Relaxed structures from a DFT study of interstitial O near the interface of amorphous HfO2 on amorphous In2O3

They can include metastable forms and reference structures, such as a clean host or a free molecule. Learned potentials proposed many of the starting structures, and made any amorphous part.

A periodic cell (Hf40In52O159, charge +2), relaxed in r2SCAN:
251
Lattice="11 0 0 0 11 0 0 0 26.2338" pbc="T T T"
O 7.789 3.691 0.009
Hf 7.718 8.127 0.211
Hf 5.739 5.394 0.339
O 9.546 7.149 0.253
O 5.823 9.419 0.309
O 0.004 4.581 0.424
In 1.862 5.659 0.463
O 4.004 6.334 0.503
In 9.811 0.241 0.645
O 1.042 0.853 0.578
O 7.713 0.912 0.76
O 2.725 3.66 0.999
O 2.734 9.698 1.094
In 4.18 8.243 1.254
In 5.723 0.311 1.412
In 0.755 2.911 1.417
O 3.782 1.256 1.602
O 6.683 7.027 1.619
O 8.671 9.351 1.657
In 10.763 8.287 1.844
O 9.898 1.995 1.922
O 1.583 7.216 1.985
In 7.915 2.857 2.082
O 5.661 4.521 2.13
In 2.108 0.15 2.45
O 6.103 1.969 2.693
In 4.206 3.045 2.692
O 1.039 4.746 2.928
O 0.21 10.139 3.042
O 8.284 4.652 3.228
O 1.363 1.938 3.313
O 4.315 7.494 3.276
In 7.505 9.173 3.32
O 5.644 10.173 3.288
In 6.495 5.929 3.448
In 10.209 5.333 3.691
In 2.433 6.39 3.676
O 10.093 7.452 3.748
In 10.296 1.422 3.945
O 8.265 1.942 4.13
O 3.536 4.517 4.157
O 7.166 7.569 4.496
O 2.668 10.528 4.513
In 6.354 0.92 4.589
O 4.289 1.994 4.661
In 1.623 3.581 4.653
In 4.258 9.038 4.748
O 10.463 3.416 4.827
In 0.773 9.494 4.984
O 7.905 10.366 4.972
O 2.265 7.98 5.15
In 8.291 3.618 5.447
O 6.422 5.009 5.407
O 1.289 5.534 5.6
In 8.946 7.51 5.614
O 10.73 0.397 5.694
In 4.817 3.688 5.809
O 9.307 5.503 5.827
In 3.168 0.855 6.123
O 6.671 2.409 6.216
O 5.107 10.717 6.183
O 1.779 2.634 6.524
O 10.392 8.811 6.507
O 4.639 7.91 6.552
In 9.001 10.491 6.678
In 2.64 6.706 6.858
In 10.873 4.764 7.037
In 6.01 6.32 7.084
O 4.167 5.182 7.193
O 7.593 7.848 7.205
O 9.588 3.013 7.402
In 0.294 1.532 7.525
O 4.176 2.303 7.467
O 1.875 10.919 7.614
In 5.96 1.298 7.814
In 5.686 9.314 7.837
O 7.404 10.735 8.093
O 1.59 5.12 8.257
O 10.12 0.046 8.416
O 1.813 7.787 8.437
In 2.921 3.583 8.489
O 9.948 6.171 8.516
O 7.203 5.158 8.585
In 0.388 9.267 8.586
O 4.691 10.905 9.001
In 8.102 7.202 9.149
O 5.856 7.648 9.116
In 8.484 3.353 9.214
O 1.446 2.169 9.381
O 6.527 2.388 9.544
In 2.656 0.343 9.585
O 10.386 4.25 9.657
O 9.557 8.773 9.657
O 10.355 5.665 9.808
In 1.716 6.328 9.969
In 8.633 10.763 9.998
O 3.936 4.349 10.134
In 5.946 4.521 10.163
O 1.38 9.946 10.419
O 9.318 1.841 10.562
In 5.59 0.786 10.819
O 6.664 9.972 10.845
In 0.357 2.846 11.106
O 7.793 4.28 11.218
O 3.335 7.3 11.166
O 7.861 7.329 11.225
In 5.633 7.999 11.171
O 3.622 1.142 11.281
O 1.65 4.735 11.507
O 0.539 7.207 11.488
O 5.685 5.921 11.748
In 9.705 8.237 11.788
In 1.942 8.714 12.002
O 9.039 10.267 12.031
In 3.668 5.359 12.12
O 6.745 1.201 12.446
In 8.272 2.623 12.381
O 10.224 3.721 12.737
O 1.026 1.667 12.782
In 7.645 5.843 12.759
In 3.08 2.175 13.008
In 0.229 5.55 12.962
O 4.461 3.666 13.141
O 5.771 8.672 13.161
In 7.141 10.254 13.176
O 0.187 9.051 13.338
O 9.485 6.786 13.384
O 3.154 9.136 13.578
In 10.239 10.864 13.619
O 9.273 1.653 13.983
O 7.209 3.545 14.128
O 1.538 4.073 14.221
O 3.964 6.118 14.174
O 3.668 1.022 14.607
Hf 0.154 2.688 14.572
O 6.682 6.059 14.593
O 8.781 9.423 14.623
Hf 5.4 4.344 14.846
O 0.774 6.502 14.766
Hf 4.534 8.147 14.78
In 2.244 10.483 14.877
O 6.893 0.393 15.116
O 0.493 0.585 15.158
Hf 10.46 8.038 15.168
Hf 7.945 2.255 15.586
O 9.692 3.686 15.6
Hf 2.416 5.552 15.55
O 1.214 8.875 15.735
O 6.249 8.499 15.794
O 3.575 3.897 15.922
O 3.892 9.787 16.092
Hf 4.939 0.669 16.205
O 5.905 2.655 16.231
O 9.205 6.566 16.246
O 3.356 7.232 16.347
Hf 7.15 6.868 16.47
Hf 8.057 10.111 16.487
O 9.14 0.863 16.553
O 0.906 2.499 16.572
O 5.698 5.387 16.728
O 10.015 9.362 16.868
Hf 9.409 4.765 17.264
Hf 0.093 0.835 17.41
O 8.051 3.266 17.44
O 1.724 5.1 17.377
Hf 2.26 8.552 17.418
O 6.259 10.771 17.479
O 3.656 1.215 17.619
Hf 2.57 3.169 17.659
O 7.82 8.405 17.764
O 1.506 10.46 17.865
Hf 6.261 4.017 18.023
O 0.638 7.519 18.111
O 7.667 5.642 18.244
O 4.406 3.483 18.549
O 10.602 4.482 18.778
Hf 9.906 8.658 18.81
O 8.486 10.42 18.8
O 1.486 1.725 18.937
O 10.066 1.607 19.037
Hf 6.572 9.714 19.132
O 3.167 9.106 19.198
Hf 2.922 0.201 19.375
Hf 1.194 5.862 19.371
O 5.833 7.879 19.35
O 3.124 6.344 19.527
O 2.132 3.935 19.64
O 9.051 7.234 19.901
O 4.967 10.762 19.907
Hf 0.227 2.967 20.141
O 6.144 4.49 20.084
Hf 7.147 6.432 20.21
O 10.497 9.939 20.239
Hf 8.942 0.626 20.434
Hf 4.097 3.695 20.527
Hf 4.025 7.714 20.489
O 7.206 1.827 20.596
O 0.5 7.451 20.63
O 3.665 1.734 20.782
O 7.196 10.268 21.058
O 0.277 4.932 21.18
O 1.92 10.793 21.201
O 8.432 5.159 21.28
O 9.577 2.511 21.358
Hf 5.628 0.806 21.54
O 5.473 6.679 21.47
Hf 0.845 9.129 21.711
Hf 7.455 3.517 21.841
Hf 9.903 6.552 21.834
O 1.086 2.491 21.993
O 3.195 4.744 21.977
O 7.797 7.611 21.996
O 2.786 8.117 22.018
O 5.374 2.875 22.151
O 9.329 0.145 22.384
O 10.016 8.544 22.626
O 4.258 10.945 22.731
Hf 2.466 1.087 22.819
Hf 8.057 9.575 22.889
Hf 1.32 4.459 23.012
O 6.451 4.819 23.184
O 0.687 6.487 23.174
Hf 10.224 1.811 23.304
Hf 6.444 6.842 23.351
O 6.788 0.36 23.529
O 8.205 2.822 23.544
Hf 4.44 4.417 23.617
O 6.157 8.872 23.628
O 0.811 0.627 23.843
O 2.995 2.84 23.81
O 1.164 9.071 23.8
O 9.267 6.286 23.892
O 4.524 6.47 23.896
O 10.764 3.677 24.015
Hf 2.617 7.338 23.966
O 2.499 5.239 24.515
Hf 5.023 10.321 24.529
Hf 10.482 7.886 24.667
O 8.59 9.016 24.793
O 3.14 0.446 24.857
O 3.527 8.913 24.947
O 9.344 1.159 25.046
Hf 7.415 1.796 25.111
In 9.415 4.773 25.345
O 6.892 6.581 25.363
O 5.022 3.848 25.485
Hf 1.753 10.131 25.532
O 5.487 1.1 25.612
O 1.289 7.383 25.582
In 3.558 2.243 25.874
O 10.867 9.509 26.231

A periodic cell (Hf40In52O159), relaxed in r2SCAN:
251
Lattice="11 0 0 0 11 0 0 0 26.2338" pbc="T T T"
O 10.886 9.499 0.012
Hf 7.72 8.154 0.239
O 9.538 7.144 0.254
O 5.85 9.457 0.251
O 0.038 4.598 0.397
Hf 5.636 5.465 0.374
O 1.095 0.848 0.549
In 1.849 5.723 0.547
O 3.945 6.442 0.523
In 9.864 0.25 0.62
O 7.758 0.865 0.734
O 2.751 3.696 0.994
O 2.817 9.688 1.1
In 5.764 0.325 1.395
In 0.79 2.944 1.42
In 4.328 8.288 1.415
O 3.813 1.272 1.587
O 6.555 7.172 1.681
O 8.674 9.304 1.71
O 9.931 2.01 1.853
In 10.73 8.306 1.903
In 7.952 2.884 2.044
O 1.557 7.274 2.046
O 5.617 4.607 2.156
In 2.147 0.164 2.432
O 6.117 2.016 2.621
In 4.201 3.069 2.701
O 1.039 4.798 2.917
O 8.318 4.768 2.944
O 0.186 10.238 3.008
O 5.67 10.127 3.224
O 1.426 1.972 3.266
O 4.276 7.495 3.378
In 7.546 9.115 3.421
In 6.583 5.928 3.503
In 10.175 5.369 3.661
In 2.377 6.422 3.763
In 10.318 1.401 3.864
O 10.188 7.518 3.853
O 8.265 1.981 4.052
O 3.512 4.494 4.184
In 6.347 0.939 4.536
O 2.654 10.539 4.479
O 4.357 1.974 4.641
O 7.337 7.507 4.605
O 10.461 3.361 4.696
In 1.576 3.605 4.672
In 4.224 9.046 4.821
In 0.739 9.504 4.936
O 7.869 10.454 4.957
O 2.23 8.019 5.23
O 6.436 4.974 5.438
In 8.36 3.505 5.52
O 9.271 5.372 5.638
O 1.311 5.539 5.639
O 10.724 0.483 5.662
In 4.821 3.69 5.81
In 9.064 7.408 5.932
In 3.176 0.855 6.102
O 6.719 2.338 6.217
O 5.081 10.669 6.173
O 1.834 2.597 6.486
O 4.639 7.855 6.534
O 10.383 8.995 6.465
In 8.992 10.6 6.644
In 2.669 6.716 6.939
In 10.812 4.917 7.137
In 6.023 6.302 7.189
O 4.186 5.141 7.25
O 4.2 2.299 7.448
O 9.633 3.037 7.403
O 7.535 7.83 7.391
In 0.325 1.554 7.501
O 1.873 10.914 7.587
In 5.951 1.248 7.798
O 10.075 6.711 7.784
In 5.729 9.229 7.88
O 7.405 10.715 8.081
O 1.602 5.101 8.284
O 10.111 0.092 8.404
In 2.954 3.587 8.503
O 1.829 7.797 8.503
In 0.367 9.247 8.514
O 7.305 5.096 8.605
O 4.686 10.887 8.986
O 5.548 7.535 9.086
In 8.512 3.29 9.241
In 8.55 6.931 9.157
O 1.456 2.172 9.367
O 6.552 2.341 9.528
In 2.644 0.327 9.557
O 10.325 4.321 9.653
O 9.631 8.796 9.707
In 1.38 6.313 9.96
In 8.632 10.72 9.973
O 3.994 4.144 10.206
In 5.972 4.505 10.15
O 10.218 5.623 10.317
O 1.355 9.963 10.399
O 9.303 1.798 10.603
In 5.58 0.759 10.791
O 6.661 9.947 10.806
In 0.309 2.881 11.063
O 7.865 7.31 11.139
In 5.653 7.95 11.09
O 3.29 7.256 11.168
O 3.607 1.036 11.305
O 7.763 4.234 11.26
O 1.619 4.709 11.495
O 0.542 7.283 11.602
O 5.675 5.891 11.74
In 9.686 8.265 11.809
In 1.996 8.737 11.944
In 3.632 5.348 12.046
O 9 10.273 12.045
In 8.232 2.583 12.4
O 6.691 1.169 12.455
In 7.637 5.859 12.707
O 0.99 1.675 12.766
O 10.193 3.699 12.774
In 0.161 5.553 12.901
In 3.061 2.149 12.967
O 5.77 8.621 13.118
O 4.404 3.667 13.152
In 7.111 10.226 13.163
O 9.445 6.824 13.398
O 0.2 9.104 13.374
O 3.156 9.141 13.574
In 10.239 10.895 13.59
O 9.239 1.642 14.006
O 7.163 3.494 14.147
O 1.514 4.076 14.228
O 3.961 6.107 14.167
O 3.638 1.024 14.608
Hf 0.135 2.702 14.556
O 6.7 6.029 14.572
O 8.756 9.421 14.624
O 0.746 6.498 14.735
Hf 4.521 8.123 14.739
Hf 5.376 4.341 14.821
In 2.216 10.47 14.857
O 6.869 0.386 15.123
Hf 10.457 8.047 15.143
O 0.484 0.598 15.166
Hf 2.391 5.554 15.521
Hf 7.921 2.247 15.606
O 9.665 3.677 15.615
O 1.208 8.865 15.749
O 6.225 8.479 15.773
O 3.559 3.904 15.928
O 3.868 9.783 16.094
Hf 4.916 0.658 16.194
O 5.883 2.647 16.259
O 9.205 6.559 16.253
O 3.345 7.227 16.333
Hf 7.145 6.858 16.441
Hf 8.048 10.104 16.474
O 9.128 0.853 16.566
O 0.89 2.515 16.584
O 5.688 5.39 16.712
O 10.008 9.356 16.862
Hf 9.396 4.764 17.27
Hf 0.093 0.837 17.397
O 1.717 5.115 17.372
Hf 2.279 8.558 17.41
O 8.036 3.264 17.462
O 6.242 10.756 17.474
O 3.65 1.216 17.622
Hf 2.562 3.182 17.648
O 7.803 8.401 17.749
O 1.503 10.461 17.872
Hf 6.241 4.023 18.011
O 0.651 7.534 18.136
O 7.65 5.646 18.239
O 4.394 3.489 18.555
O 10.598 4.49 18.786
Hf 9.905 8.657 18.798
O 8.482 10.41 18.798
O 1.488 1.727 18.942
O 10.069 1.604 19.03
Hf 6.569 9.707 19.123
O 3.174 9.1 19.208
Hf 2.922 0.202 19.372
Hf 1.195 5.869 19.375
O 5.831 7.874 19.364
O 3.131 6.337 19.549
O 2.128 3.943 19.638
O 9.055 7.23 19.894
O 4.97 10.764 19.904
Hf 0.233 2.97 20.135
O 6.136 4.494 20.084
Hf 7.146 6.43 20.214
O 10.498 9.929 20.235
Hf 8.947 0.621 20.422
Hf 4.093 3.695 20.531
Hf 4.031 7.709 20.51
O 7.21 1.821 20.587
O 0.506 7.445 20.659
O 3.663 1.735 20.781
O 7.197 10.258 21.051
O 0.282 4.937 21.187
O 1.924 10.788 21.202
O 9.586 2.508 21.339
O 8.434 5.155 21.279
Hf 5.635 0.799 21.538
O 5.487 6.683 21.498
Hf 0.847 9.132 21.725
Hf 7.454 3.51 21.831
Hf 9.9 6.555 21.842
O 1.097 2.501 21.991
O 3.201 4.747 21.984
O 7.808 7.607 21.994
O 2.783 8.101 22.034
O 5.378 2.87 22.147
O 9.335 0.141 22.367
O 10.016 8.548 22.639
O 4.264 10.943 22.722
Hf 2.478 1.087 22.821
Hf 8.056 9.576 22.887
Hf 1.32 4.466 23.025
O 6.465 4.805 23.193
O 0.654 6.477 23.212
Hf 10.238 1.809 23.283
Hf 6.493 6.823 23.386
O 6.794 0.337 23.507
O 8.208 2.778 23.504
Hf 4.446 4.423 23.629
O 6.166 8.853 23.619
O 0.82 0.621 23.813
O 3.006 2.841 23.82
O 1.163 9.063 23.81
O 9.216 6.298 23.892
O 4.561 6.465 23.934
O 10.751 3.681 24.004
Hf 2.634 7.335 23.989
O 2.51 5.25 24.511
Hf 5.041 10.318 24.529
Hf 10.483 7.891 24.683
O 8.585 9.022 24.805
O 3.153 0.442 24.857
O 3.541 8.927 24.898
O 9.376 1.135 25.014
Hf 7.451 1.783 25.107
In 9.423 4.793 25.359
O 6.891 6.576 25.428
O 5.006 3.897 25.514
O 5.509 1.127 25.588
O 1.303 7.404 25.596
Hf 1.8 10.096 25.559
In 3.568 2.246 25.881
O 7.846 3.62 26.183

A periodic cell (Hf40In52O159), relaxed in r2SCAN:
251
Lattice="11 0 0 0 11 0 0 0 26.2338" pbc="T T T"
O 10.797 9.367 0.045
Hf 5.355 5.577 0.071
Hf 7.622 8.148 0.206
O 5.784 9.536 0.248
O 9.373 7.05 0.326
O 3.62 6.478 0.415
O 0.911 0.691 0.519
In 9.616 0.092 0.579
O 2.34 3.496 0.584
O 7.581 0.923 0.741
In 1.728 5.539 0.843
O 10.694 4.572 1.029
O 2.547 9.625 1.148
In 4.183 8.348 1.193
In 0.572 2.639 1.259
In 5.676 0.365 1.465
O 6.213 7.236 1.462
O 3.713 1.305 1.567
O 8.54 9.383 1.655
O 5.398 4.657 1.845
O 9.764 1.753 1.886
In 7.855 2.875 1.992
In 10.574 8.489 2.015
O 0.767 6.818 2.405
In 2.095 0.14 2.485
In 4.102 3.193 2.57
O 5.973 2.097 2.742
O 2.474 4.73 2.871
O 8.122 4.848 2.974
In 10.076 5.64 3.108
O 1.215 1.902 3.203
In 6.282 6.071 3.181
O 3.85 7.747 3.168
O 0.263 10.113 3.233
O 5.79 10.264 3.312
In 7.672 9.074 3.599
O 9.349 7.673 3.702
In 10.148 1.318 3.944
O 10.613 3.696 3.933
O 8.216 2.163 4.007
In 2.225 6.626 4.004
In 1.765 3.573 4.511
O 6.363 7.745 4.48
O 2.847 10.708 4.507
In 6.465 1.014 4.593
O 3.752 2.647 4.614
In 4.415 9.102 4.708
O 5.947 4.988 4.854
O 8.144 10.625 4.866
In 7.872 3.939 5.131
O 0.199 5.992 5.093
O 10.047 3.527 5.296
In 1.042 9.812 5.259
O 2.876 5.301 5.538
O 2.35 8.15 5.468
O 10.701 0.503 5.734
In 9.675 7.241 5.948
O 8.235 5.765 5.963
O 5.187 0.143 6.143
In 3.217 1.107 6.13
O 6.494 2.644 6.095
In 4.576 4.061 6.051
O 1.563 2.728 6.403
In 6.409 6.737 6.457
O 4.795 8.291 6.646
O 10.677 8.962 6.579
In 8.972 10.299 6.744
In 0.027 4.691 6.873
O 7.993 8.288 7.017
In 3.094 6.85 7.144
O 4.073 2.556 7.535
O 4.875 5.623 7.465
O 1.935 0.008 7.555
In 0.259 1.56 7.573
In 6.003 1.596 7.811
O 9.905 3.148 7.779
O 10.186 6.374 7.969
In 5.782 9.567 7.997
O 1.772 5.11 8.072
O 7.425 10.972 8.082
O 10.13 0.029 8.45
O 1.876 7.773 8.574
In 0.53 9.351 8.594
O 7.635 5.268 8.741
In 2.849 3.581 8.892
O 4.719 0.135 8.998
In 8.321 7.265 8.998
O 6.214 7.872 9.079
O 1.442 2.122 9.444
In 8.907 3.745 9.504
In 0.689 6.246 9.486
In 2.724 0.393 9.649
O 6.569 2.535 9.58
O 9.759 8.734 9.665
In 6.11 4.7 9.973
In 8.658 10.885 10.012
O 4.137 4.364 10.193
O 10.656 4.609 10.322
O 1.462 9.991 10.448
O 9.379 1.905 10.676
O 6.691 10.165 10.818
In 5.619 1.041 10.868
In 5.785 8.081 11.129
In 0.361 2.8 11.207
O 8.004 7.399 11.179
O 3.677 7.462 11.229
O 3.621 1.326 11.323
O 7.854 4.299 11.371
O 0.656 7.057 11.414
O 5.827 5.985 11.661
In 9.825 8.242 11.775
O 1.955 4.296 11.858
In 2.092 8.589 11.869
In 3.794 5.456 12.006
O 9.104 10.271 12.007
O 6.779 1.254 12.529
In 8.314 2.65 12.508
In 7.713 5.946 12.709
In 0.314 5.436 12.844
O 0.945 1.501 12.854
O 10.279 3.644 12.975
In 2.983 2.43 13.055
O 4.587 3.72 13.158
O 5.887 8.704 13.176
In 7.228 10.303 13.159
O 0.29 9.011 13.258
O 9.599 6.775 13.371
In 10.428 10.9 13.471
O 3.185 9.089 13.562
O 9.263 1.533 14.071
O 4.005 6.119 14.163
O 7.268 3.471 14.276
O 1.632 3.852 14.412
O 3.643 1.076 14.603
O 6.749 6.022 14.564
O 8.861 9.354 14.621
Hf 0.143 2.595 14.675
O 0.853 6.399 14.674
Hf 4.587 8.116 14.714
Hf 5.475 4.3 14.833
In 2.279 10.453 14.811
O 6.905 0.318 15.146
Hf 10.506 7.963 15.093
O 0.504 0.484 15.241
Hf 2.48 5.502 15.536
Hf 7.959 2.155 15.679
O 9.7 3.574 15.724
O 1.24 8.799 15.719
O 6.291 8.437 15.81
O 3.656 3.869 15.981
O 3.912 9.752 16.059
Hf 4.932 0.622 16.177
O 5.926 2.574 16.308
O 9.26 6.495 16.257
Hf 7.193 6.802 16.443
O 3.409 7.185 16.359
Hf 8.081 10.001 16.461
O 9.141 0.755 16.639
O 0.889 2.403 16.69
O 5.749 5.353 16.73
O 10.04 9.275 16.902
Hf 9.413 4.706 17.319
Hf 0.097 0.707 17.439
O 1.764 5.055 17.387
Hf 2.29 8.483 17.401
O 8.059 3.197 17.543
O 6.265 10.69 17.476
O 3.648 1.131 17.627
Hf 2.591 3.098 17.633
O 7.823 8.319 17.8
O 1.531 10.357 17.906
Hf 6.259 3.96 18.021
O 0.689 7.455 18.175
O 7.678 5.594 18.27
O 4.42 3.385 18.568
O 10.626 4.415 18.818
Hf 9.916 8.58 18.823
O 8.497 10.319 18.851
O 1.493 1.602 19.014
O 10.072 1.515 19.076
Hf 6.571 9.645 19.121
O 3.185 8.979 19.248
Hf 2.925 0.103 19.378
Hf 1.232 5.785 19.388
O 5.832 7.816 19.465
O 2.128 3.838 19.629
O 3.17 6.213 19.637
O 9.105 7.121 19.92
O 4.972 10.715 19.895
Hf 0.238 2.879 20.142
O 6.15 4.438 20.096
Hf 7.161 6.371 20.212
O 10.506 9.819 20.298
Hf 8.944 0.54 20.449
Hf 4.08 3.606 20.515
O 7.209 1.733 20.588
Hf 4.017 7.619 20.603
O 0.559 7.353 20.716
O 3.625 1.646 20.821
O 7.175 10.187 21.078
O 0.283 4.85 21.216
O 1.929 10.646 21.237
O 8.429 5.106 21.322
O 9.565 2.459 21.369
Hf 5.618 0.724 21.537
O 5.482 6.578 21.585
Hf 7.466 3.435 21.804
Hf 0.859 9.006 21.801
Hf 9.919 6.475 21.862
O 1.025 2.408 22.049
O 3.176 4.658 21.951
O 7.823 7.571 21.993
O 5.385 2.798 22.12
O 2.812 7.956 22.198
O 9.314 0.085 22.405
O 10.024 8.47 22.699
O 4.246 10.838 22.713
Hf 2.449 0.979 22.794
Hf 8.037 9.518 22.897
Hf 1.296 4.378 23.049
O 6.484 4.7 23.203
Hf 10.195 1.763 23.32
O 0.612 6.369 23.265
Hf 6.576 6.712 23.383
O 6.753 0.257 23.519
O 8.203 2.706 23.496
Hf 4.447 4.322 23.54
O 3.035 2.724 23.726
O 6.163 8.746 23.688
O 0.773 0.494 23.825
O 9.164 6.218 23.925
O 1.145 8.881 23.954
O 10.784 3.606 24.224
O 4.664 6.32 24.173
Hf 2.609 7.19 24.193
O 2.559 5.129 24.417
Hf 5.012 10.25 24.528
Hf 10.434 7.771 24.749
O 3.103 0.34 24.828
O 8.559 8.98 24.834
O 9.266 1.038 25.016
Hf 7.357 1.767 25.078
O 3.508 8.831 25.077
O 4.961 3.8 25.446
O 6.941 6.491 25.418
O 5.425 1.087 25.544
In 9.393 4.822 25.518
Hf 1.674 10.117 25.55
O 1.129 7.054 25.721
In 3.535 2.177 25.775
O 7.875 3.542 26.178

A periodic cell (Hf40In52O159, charge -2), relaxed in r2SCAN:
251
Lattice="11 0 0 0 11 0 0 0 26.2338" pbc="T T T"
Hf 5.382 5.56 0.087
Hf 7.643 8.168 0.225
O 5.816 9.536 0.217
O 3.649 6.476 0.399
O 9.417 7.148 0.352
O 0.947 0.749 0.529
O 10.855 4.533 0.572
In 9.692 0.165 0.66
O 7.603 0.922 0.743
O 2.49 3.477 0.77
In 1.74 5.539 0.848
O 2.592 9.627 1.079
In 4.217 8.351 1.174
In 0.596 2.743 1.446
In 5.691 0.367 1.456
O 6.226 7.249 1.466
O 3.733 1.232 1.555
O 8.546 9.408 1.669
O 5.48 4.649 1.847
In 10.561 8.405 1.941
O 9.779 1.8 1.95
In 7.852 2.893 1.986
O 0.751 6.754 2.418
In 2.091 0.1 2.465
In 4.072 3.202 2.524
O 5.946 2.112 2.71
O 2.667 4.859 2.908
O 8.152 4.863 2.997
O 0.406 9.902 3.135
In 6.345 6.068 3.181
O 3.85 7.844 3.154
O 1.315 1.801 3.347
O 0.026 3.861 3.274
In 10.082 5.658 3.335
O 5.793 10.282 3.296
In 7.693 9.123 3.611
O 9.357 7.712 3.762
O 8.151 2.189 3.981
In 2.274 6.686 3.969
In 10.233 1.872 4.131
In 1.752 3.705 4.519
O 6.377 7.766 4.455
O 2.859 10.692 4.525
In 6.427 1.044 4.58
O 3.753 2.702 4.6
In 4.422 9.153 4.708
O 5.996 5.065 4.918
O 7.98 10.614 4.976
In 7.907 3.933 5.188
O 0.167 5.972 5.204
In 0.983 9.833 5.171
O 2.29 8.161 5.465
O 9.862 3.329 5.648
O 2.954 5.379 5.565
O 10.671 0.519 5.681
In 4.601 4.069 6.025
O 8.284 5.8 5.999
In 9.673 7.327 5.993
In 3.169 1.137 6.086
O 6.456 2.659 6.097
O 5.152 0.129 6.154
O 1.606 2.725 6.402
In 6.422 6.768 6.412
O 4.769 8.254 6.624
O 10.675 9.031 6.602
In 8.97 10.381 6.746
In 10.734 4.699 6.931
O 7.955 8.346 7.034
In 3.02 6.881 7.125
In 0.212 1.613 7.528
O 4.069 2.574 7.508
O 4.94 5.593 7.549
O 1.92 0.057 7.6
In 5.983 1.625 7.824
In 5.762 9.614 7.923
O 1.629 5.164 8
O 10.114 6.477 8.042
O 7.41 0.018 8.115
O 10.115 3.222 8.266
O 10.11 0.095 8.45
O 1.861 7.81 8.595
In 0.539 9.426 8.595
In 2.701 3.589 8.709
O 7.656 5.34 8.786
O 4.735 0.177 9.014
In 8.288 7.356 9.008
O 6.162 7.938 9.063
O 1.441 2.128 9.49
In 0.65 6.274 9.488
O 6.523 2.678 9.551
In 5.831 4.917 9.559
In 2.738 0.438 9.661
In 8.777 3.803 9.706
O 9.73 8.838 9.683
In 8.653 10.911 10.03
O 3.957 4.374 10.084
O 1.46 10.04 10.464
O 10.591 4.757 10.561
O 9.338 1.901 10.789
In 5.634 1.155 10.874
O 6.665 10.23 10.864
In 5.724 8.136 11.102
In 0.334 2.812 11.198
O 3.648 7.476 11.23
O 7.952 7.492 11.173
O 3.635 1.297 11.378
O 0.637 7.139 11.393
O 7.845 4.306 11.519
O 5.777 5.985 11.452
In 9.8 8.277 11.776
O 1.937 4.281 11.937
In 2.082 8.622 11.862
In 3.784 5.423 11.95
O 9.075 10.286 12.042
O 6.739 1.299 12.581
In 8.309 2.664 12.615
In 7.609 6.012 12.639
In 0.205 5.448 12.728
O 0.928 1.478 12.857
In 2.972 2.426 13.065
O 10.302 3.605 13.054
O 4.603 3.709 13.139
In 7.185 10.322 13.138
O 5.882 8.677 13.17
O 9.548 6.794 13.34
O 0.281 9.022 13.274
In 10.442 10.919 13.447
O 3.186 9.075 13.569
O 9.247 1.494 14.13
O 3.963 6.097 14.119
O 7.269 3.461 14.383
O 1.69 3.747 14.471
O 6.67 6.037 14.51
O 3.644 1.051 14.622
O 0.815 6.333 14.617
O 8.84 9.286 14.64
Hf 0.151 2.568 14.698
Hf 4.581 8.066 14.696
Hf 5.463 4.281 14.827
In 2.274 10.424 14.824
Hf 10.497 7.931 15.066
O 6.901 0.281 15.155
O 0.503 0.451 15.256
Hf 2.448 5.465 15.489
Hf 7.959 2.109 15.738
O 1.245 8.737 15.71
O 9.706 3.522 15.775
O 6.267 8.403 15.814
O 3.69 3.869 15.995
O 3.893 9.707 16.079
Hf 4.932 0.585 16.183
O 9.252 6.449 16.232
O 3.414 7.129 16.339
O 5.925 2.511 16.365
Hf 7.196 6.776 16.416
Hf 8.088 9.952 16.452
O 9.142 0.703 16.669
O 0.895 2.361 16.725
O 5.778 5.321 16.715
O 10.053 9.237 16.903
Hf 9.408 4.681 17.336
Hf 0.106 0.66 17.448
O 1.755 5.023 17.36
Hf 2.317 8.445 17.382
O 6.269 10.647 17.476
O 3.651 1.105 17.632
Hf 2.604 3.08 17.619
O 8.066 3.159 17.594
O 7.826 8.277 17.778
O 1.55 10.316 17.893
Hf 6.26 3.93 18.022
O 0.706 7.422 18.172
O 7.676 5.573 18.267
O 4.426 3.36 18.572
O 10.632 4.394 18.82
Hf 9.94 8.544 18.821
O 8.506 10.266 18.852
O 1.5 1.55 19.033
O 10.076 1.485 19.067
Hf 6.578 9.6 19.112
O 3.199 8.937 19.239
Hf 2.936 0.064 19.373
Hf 1.241 5.755 19.377
O 5.84 7.774 19.452
O 2.14 3.807 19.61
O 3.182 6.177 19.627
O 9.113 7.09 19.911
O 4.981 10.675 19.889
Hf 0.252 2.841 20.133
O 6.159 4.405 20.099
Hf 7.169 6.338 20.217
O 10.534 9.795 20.278
Hf 8.947 0.508 20.434
Hf 4.096 3.572 20.518
O 7.219 1.708 20.578
Hf 4.028 7.58 20.601
O 0.566 7.321 20.712
O 3.65 1.614 20.81
O 7.18 10.158 21.06
O 0.31 4.827 21.201
O 1.955 10.608 21.231
O 8.449 5.067 21.313
O 9.579 2.416 21.358
Hf 5.636 0.689 21.53
O 5.498 6.55 21.578
Hf 7.478 3.403 21.806
Hf 0.879 8.976 21.8
O 3.202 4.635 21.945
Hf 9.931 6.448 21.863
O 1.069 2.365 21.999
O 7.834 7.534 21.979
O 5.398 2.766 22.126
O 2.815 7.918 22.184
O 9.32 0.038 22.378
O 10.034 8.44 22.687
O 4.26 10.815 22.694
Hf 2.472 0.958 22.782
Hf 8.041 9.482 22.882
Hf 1.327 4.349 23.02
O 6.499 4.679 23.2
Hf 10.21 1.698 23.301
O 0.603 6.334 23.282
Hf 6.594 6.694 23.398
O 6.772 0.231 23.493
O 8.218 2.686 23.498
Hf 4.46 4.3 23.558
O 6.154 8.728 23.635
O 3.02 2.714 23.734
O 0.791 0.467 23.797
O 9.145 6.202 23.913
O 1.159 8.871 23.929
O 10.78 3.547 24.06
O 4.677 6.295 24.156
Hf 2.621 7.18 24.207
O 2.559 5.111 24.423
Hf 5.021 10.231 24.516
O 3.114 0.328 24.801
Hf 10.444 7.763 24.761
O 8.54 8.937 24.798
O 9.293 1 25.014
O 3.545 8.818 25.032
Hf 7.378 1.721 25.081
In 9.413 4.671 25.342
O 6.949 6.5 25.428
O 5.437 1.077 25.516
O 4.951 3.789 25.456
Hf 1.669 10.121 25.55
O 1.178 7.128 25.734
In 3.512 2.144 25.798
O 7.862 3.514 26.143
O 10.79 9.42 26.229
